Calculated properties

formula	symmetry	system	method	remark	result
WSi2	I4/mmm	Zr diffusion by exchange with a vacancy, W sublattice, paired with V_W, rich limits at the elemental references or the onset of spontaneous vacancy formation, other compounds not considered	PBEsol on r²SCAN geometries	the same calculation in r2SCAN missed its lab check; may not be converged with the cell's size; an upper bound; diffusion in real samples may be far faster	activation energy of diffusion with equilibrium vacancies (W-rich) 9.85 eV; activation energy of diffusion with equilibrium vacancies (Si-rich) 8.51 eV
a-In-Ga-O (cation ratio In:Ga = 3:1)	-	O atom (bonded to 4 In; 2.70 Å from the defect) at interstitial H (charge -1; as a hydroxyl; nearest metals In at 2.6 Å, In at 2.6 Å, In at 2.9 Å, In at 3.2 Å and In at 3.5 Å)	r²SCAN	not checked against measurements; a learned potential made the glass; metals trap two of the electrons, and in HSE06 such forms are almost never as stable as charge +1; without the cell's charged background, about 0.2 eV higher per unit of positive charge; with the core hole its sign may differ	initial-state O 1s binding-energy shift (relative to its element's mean in the defect-free film) 0.13 eV; initial-state O 1s binding-energy shift (relative to the same atom without the defect) 0.07 eV
an isolated pair of neutral Lu and Pb atoms	-	lowest electronic state found, relative to the separate atoms	scalar-relativistic PBE0	not checked against measurements; lacks spin-orbit coupling, which matters here	interaction energy (1.2 Å apart) 139.2 eV; interaction energy (1.3 Å apart) 92.73 eV; interaction energy (1.4 Å apart) 62.12 eV; interaction energy (1.5 Å apart) 41.69 eV; interaction energy (1.6 Å apart) 27.93 eV; interaction energy (1.8 Å apart) 12.22 eV
adsorbate-free Rh(111) surface	-	ordered monolayer of the alcohol C4H10O (R-OH → RO* + ½ H2, R = butyl), grafting density 4.6 molecules/nm², 2 per simulation cell	optB88-vdW on rev-vdW-DF2 geometries	this kind of calculation missed its lab check; such changes were mostly too negative; noisy by about 0.05 eV	change in work function on coating -1.79 eV
F-decorated regular Ge-Ge bond near the GeO2/Ge(001) interface	-	1.1 Å from interface 1 on the Ge side	r²SCAN	one site in one model; not checked against measurements	binding energy (positive if bound) relative to interstitial F 7.5 Å into the Ge (Fermi level at the VBM of Ge) 0.74 eV; binding energy (positive if bound) relative to interstitial F 7.5 Å into the Ge (Fermi level at mid-gap of Ge) 0.58 eV; binding energy (positive if bound) relative to interstitial F 7.5 Å into the Ge (Fermi level at the CBM of Ge) 0.58 eV
a free-standing (001) film of 6 cation layers cut from monoclinic (P21/c) HfO2	-	2×1 cell, bare, doped with 1 Ca for Hf and 1 O vacancy per 53 Å² cell, dopants in the outermost cation layer	one-shot HSE06 on r²SCAN+rVV10 orbitals and geometries	the same calculation in r2SCAN+rVV10 missed its lab check	segregation energy from the film's middle (negative if favorable) -2.432 eV per Ca
fluorinated m-ZrO2(-111) at 18.0 F/nm²	-	etch step HF(g) → F (on 1 Zr) + H (on 1 O), with the surface's Zr-F and Zr-F formed, and O-Zr and Zr-F parted (HF splitting its H-F bond, starting over Zr and O), 1.33 nm² slab model	RPBE//r²SCAN+rVV10	not checked against measurements; a higher saddle may lie on the way; the saddle covers only a later part of the step; the surface is metastable, as it has a lower form	activation barrier (from the adsorbed state) 0.92 eV; transition-state energy (relative to the separated reactants) 0.93 eV
GaN	-	As(N)–Cd(Ga) pair, charge 0, spin 1/2, about Cs symmetry, nucleus: Cd with 3 N at 2.12 to 2.13 Å and 1 As at 2.47 Å, part of the defect, 2.47 Å from the atom with the most spin	DD-PBE0 on HSE06 geometries	the isotropic part lacks core polarization	isotropic ¹¹¹Cd hyperfine coupling a 241 MHz; axial ¹¹¹Cd hyperfine coupling b (A∥ = a + 2b) -74.9 MHz
3C-SiC	F-43m	point defect Mg(Si), 3C polytype, charge -1, spin 1/2, about C3v symmetry, nucleus: Si with 4 C at 1.88 to 1.89 Å, 3.38 Å from the atom with the most spin, mean of 3 alike	r²SCAN on HSE06 geometries	-	net spin on the atom (in its Voronoi cell) -0.002 electrons
AlN	-	point defect Re(Al), spin state with total moment 2 μB for defect charge +2 and 1 μB for defect charge +1	HSE	such values missed their lab check	relaxation energy (charge +2, from the geometry of charge +1) 0.73 eV; Huang Rhys factor (charge +2, from the geometry of charge +1) 20; effective phonon energy (charge +2, along the +2/+1 configuration coordinate) 29 meV; relaxation energy (charge +1, from the geometry of charge +2) 0.74 eV; Huang Rhys factor (charge +1, from the geometry of charge +2) 20; effective phonon energy (charge +1, along the +2/+1 configuration coordinate) 30 meV
low-cristobalite SiO2(101) carrying 4.9 single (Q³) SiOH groups per 100 Å²	-	reaction O-H* + Mg(EtCp)2 → O-Mg(EtCp)* + EtCpH (first ligand exchange), lateral cell size 1.63 nm²	HSE06-D3(BJ)//r²SCAN+rVV10	not checked against measurements	reaction energy (from the separated reactants to the separated products) -0.35 eV; reaction energy (from the separated reactants to the separated products, at the best site found) -1.08 eV; reaction energy (from the separated reactants to the adsorbed products, before desorption) -1.44 eV; desorption energy of the gaseous product 1.10 eV
bare β-Ga2O3(010)	-	etch step *Ga + *OH + HF(g) → *Ga-F + H2O(g) (HF turning OH into H2O; once the site has reacted with 1 HF), 1.37 nm² cell	transition-state theory on rev-vdW-DF2//r²SCAN+rVV10	not checked against measurements; the products lie above the transition state; the surface is metastable, as it has a lower form	log10 of the rate of crossing the barrier in s⁻¹ (from the gas at 1 Torr, per free site, 250 °C) 4.9; log10 of the rate of crossing the barrier in s⁻¹ (from the gas at 1 Torr, per free site, 600 °C) 3.9
aqueous Ge(OH)3-OGe(OH)3 + H3PO4 reaction (Ge–O cleavage, GeO2 cluster model)	-	3 extra explicit H2O, [etchant] = 1 M, associative alternative to the lowest pathway found	PBE0-D3(BJ)/SMD//B3LYP-D4	this method missed its lab check	Gibbs energy barrier at 25 °C (largest rise from the reactants or any minimum reached first) 36.9 kJ/mol
H2* dissociation to 2 H* on Ru(0001) pre-covered with 6.9 Cl atoms/nm²	-	lateral cell area: 1.02 nm²	harmonic transition-state theory on RPBE//rev-vdW-DF2	any barrier to entering the layer is left out	log10 of the reaction probability per collision from the gas (300 °C, if the layer doesn't block it) -5.3
a-In-Ga-O (cation ratio In:Ga = 1:2)	-	O atom (bonded to 4 In; 3.25 Å from the defect) at interstitial H (charge +1; as a hydroxyl; nearest metals Ga at 2.3 Å, In at 2.4 Å, In at 2.6 Å, Ga at 2.7 Å and In at 2.9 Å)	r²SCAN	not checked against measurements; a learned potential made the glass; without the cell's charged background, about 0.2 eV higher per unit of positive charge; with the core hole its sign may differ	initial-state O 1s binding-energy shift (relative to its element's mean in the defect-free film) 0.05 eV; initial-state O 1s binding-energy shift (relative to the same atom without the defect) 0.12 eV
transition state for diffusion of S into the Si-terminated MnP-type RhSi(011) surface	-	b < a < c, 1.3×10¹⁴ S atoms/cm², connecting the best site in the top 2.15 Å with the best site 2.15 to 4.3 Å down	rev-vdW-DF2	a whole plane shifted sideways, so it may depend on the slab's size; the saddle leads to a state with a displaced host atom	largest displacement of a host atom 2.07 Å; strain energy of the host lattice 5.53 eV
distorted cubic TaN(100) without adsorbates	-	C atom (bonded to N and 2 C; one of 2 alike) of intact adsorbed benzotriazole, at a coverage of 0.65/nm²	RPBE ΔSCF on r²SCAN+rVV10 geometries	not checked against measurements; the thin slab distorts; the surface is metastable, as it has a lower form; the slab is probably too thin, so it may be 0.4 eV off	core-level C 1s binding-energy shift (relative to C bonded to N and 2 C in gaseous benzotriazole, a mean over 2 such atoms, after adding the adsorbate-free surface's work function) -2.43 eV
GaAlAs2 (P-4m2) with Si on 3.12% of the Al sites (3.4×10²⁰ cm⁻³)	-	ordered alloy, periodic array of neutral dopants, at the undoped r2SCAN lattice, no spin-orbit coupling	TASK on r²SCAN geometries	the same calculation in HSE06 missed its lab check	calculated change in the band gap on doping (between the host-like band edges) -0.026 eV
ligand redistribution Rh(CH3)3F3(g) + Al(CH3)3(g) → Rh(CH3)4F2(g) + Al(CH3)2F(g)	-	-	PW6B95-D3(BJ) on a saddle from the learned potential OrbMol-v2	not checked against measurements; DFT didn't confirm this saddle; a species has a lower, rearranged form	transition-state electronic energy relative to the separated reactants (doublet path, step 1 of 2) -232.6 kJ/mol; transition-state electronic energy relative to the separated reactants (doublet path, step 2 of 2) -330.8 kJ/mol
quartz-type GeO2	-	migration of the As interstitial, path: the lowest for long-range travel, charge -1	r²SCAN	a rival form or path lies close; not checked against measurements	lowest principal value of the saddle's elastic dipole less the ground state's orientation average (positive if it expands the crystal) -3.6 eV; middle principal value of the saddle's elastic dipole less the ground state's orientation average (positive if it expands the crystal) -1.0 eV; highest principal value of the saddle's elastic dipole less the ground state's orientation average (positive if it expands the crystal) 10.1 eV
Ti2AlC	P63/mmc	Ge diffusion by exchange with a vacancy, replacing aluminum, with an aluminum-site vacancy as its partner	PBEsol on r²SCAN geometries	not checked against measurements; activation energies built on it missed their lab check	migration barrier (within the (001) plane) 0.91 eV; top of the highest hop in which the guest moves (above the lowest guest-vacancy pair) 0.72 eV
gaseous W(C2Me2)(CO)5	-	name: (2-butyne)pentacarbonyltungsten	r²SCAN-D4//ωB97X-D3(BJ)	not checked against measurements	vertical ionization energy 7.39 eV; adiabatic ionization energy 7.26 eV; adiabatic electron affinity (the anion is in loosely held pieces) 1.15 eV; anion vertical detachment energy (the anion is in loosely held pieces) 2.03 eV
wurtzite AlN with In on 16.7% of the cation sites and La on 16.7% of the cation sites	-	stress-free, one quasi-random Al32In8La8N48 cell	r²SCAN	the same calculation in r2SCAN+rVV10 missed its lab check	optical permittivity perpendicular to c 5.52; optical permittivity along c 5.62
gas-phase dissociation AlMe2(hmds)⁺ → AlMe(hmds)⁺ (rearranged) + CH3	-	hmds: bis(trimethylsilyl)amido	ωB97M-V//ωB97X-D3(BJ)	not checked against measurements	dissociation energy at 0 K 0.99 eV